Compound & System & Method & Remark & Infrared intensity (per cell, field normal to the surface) [km/mol] \\
\hline
low-cristobalite SiO2(101) (single-silanol coverage: 4.9 nm⁻²) & band of the rock of CH3 bonded to N (mixed with the rock of CH3 bonded to C; the lower in wavenumber of 2 such; 2 modes per cell) at the reacting site before the step O-Hf(NEtMe)(OH)2* + H2O → O-Hf(OH)3* + HNEtMe (earlier: Hf(NEtMe)4 binds at O-H and loses NEtMe as HNEtMe, then H2O replaces the grafted group's NEtMe with OH, releasing HNEtMe (twice)), 1.6 nm² cell & r2SCAN+rVV10 & not checked against measurements & 4.6 \\